First-principles data

Within rev-vdW-DF2, Rh(211) with adsorbed CH<sub>2</sub>C(C)O is found to have a minimum bond length from adsorbed-species carbon to surface rhodium of 1.99 Å, a minimum bond length from adsorbed-species oxygen to surface rhodium of 2.03 Å, a max. C-C bond length (adsorbate) of 1.48 Å, a length of the longest C-H bond within the adsorbed species of 1.10 Å and a carbon–oxygen bond length in the adsorbate of 1.32 Å.